Calculated properties

Al substituting on the Cu site at the (211) twin interface in the θ phase CuAl₂ (substituting for Cu 0.7 Å from the boundary plane, one antisite atom per 0.74 nm²) was studied in DFT-r2SCAN (remark: not checked against measurements), where its ΔE_seg from a substitutional site in bulk CuAl₂ (negative = attractive) equals -0.39 eV.